rev-vdW-DF2 gives BaAgGe3 (space group I4mm) a density of states within about 0.2 eV of the Fermi energy of 0.310 states/eV per atom. optB86b-vdW predicts that InGa3Sb2As2 (space group R3m) has a density of states within about 0.2 eV of the Fermi energy of 0.035 states/eV per atom. DFT (PBEsol) gives beta-MoGe2 (+4.5% shear strain between [001] and [100]) a density of states within about 0.2 eV of the Fermi energy of 0.243 states/eV per atom, a mean carrier speed at the Fermi energy of 4.048 10⁵ m/s, a strain energy per atom of 14.54 meV/atom and a stress in shear of 6.998 GPa. MS2 predicts that FeCoAl2 (space group Fm-3m) (at 15 GPa) has a density of states within about 0.2 eV of the Fermi energy of 0.401 states/eV per atom and a mean carrier speed at the Fermi energy of 5.119 10⁵ m/s. hybrid DFT (HSE06) predicts that Y3TaN4 (space group Cmmm) has a density of states within about 0.2 eV of the Fermi energy of 0.177 states/eV per atom. DFT (LDA) gives MoRh (space group P-6m2) a density of states within about 0.2 eV of the Fermi energy of 0.905 states/eV per atom and a mean carrier speed at the Fermi energy of 5.033 10⁵ m/s. DFT (PBEsol) gives La3AgAl3Ge2 (space group P-62m) a density of states within about 0.2 eV of the Fermi energy of 0.483 states/eV per atom, a Hill shear modulus of 36.11 GPa, a polycrystalline Young's modulus (Hill) of 93.36 GPa, a stiffness matrix element C11 of 97.44 GPa, a stiffness matrix element C12 of 61.83 GPa and a stiffness matrix element C13 of 54.68 GPa. SCAN+rVV10 gives Sn2TiSe4Te2 (space group C2/m) (at 6 GPa) a density of states within about 0.2 eV of the Fermi energy of 0.321 states/eV per atom. r2SCAN+SOC predicts that CaMgPtGe2 (space group I-4m2) has a density of states within about 0.2 eV of the Fermi energy of 0.283 states/eV per atom. OFR2 predicts that L12 TiIr3 (space group Pm-3m) (at 10 GPa) has a density of states within about 0.2 eV of the Fermi energy of 0.650 states/eV per atom and a mean carrier speed at the Fermi energy of 4.963 10⁵ m/s. SG4 predicts that Ta2WCN2 (space group Cm) has a density of states within about 0.2 eV of the Fermi energy of 0.074 states/eV per atom. hybrid DFT (HSE06) gives BaLaRu2Ge2 (space group P4mm) a density of states within about 0.2 eV of the Fermi energy of 0.523 states/eV per atom, a Hill shear modulus of 30.27 GPa, a polycrystalline Young's modulus (Hill) of 72.56 GPa, a stiffness matrix element C11 of 152.3 GPa, a stiffness matrix element C12 of 49.02 GPa and a stiffness matrix element C13 of 17.59 GPa. HSE06+D3(BJ) predicts that Pt3SeS3Te2 (space group P3m1) (+1.2% biaxial strain in the (0001) plane) has a density of states within about 0.2 eV of the Fermi energy of 0.268 states/eV per atom, a strain energy per atom of 3.749 meV/atom and an average of the two in-plane principal stresses (tension taken as positive) of 2.650 GPa. DFT (PBEsol) gives CrAsSiO (space group P4/nmm) (remark: doubtful) a density of states within about 0.2 eV of the Fermi energy of 0.277 states/eV per atom. hybrid DFT (HSE06) predicts that PbTe3 (space group P4/mmm) (remark: doubtful: the k-mesh, or the interpolation on it, may be too coarse) has a density of states within about 0.2 eV of the Fermi energy of 0.318 states/eV per atom and a mean carrier speed at the Fermi energy of 14.24 10⁵ m/s. MS-PBEl predicts that TiNbAs (space group P4/nmm) (on the lattice of ScNbAs) has a density of states within about 0.2 eV of the Fermi energy of 0.721 states/eV per atom.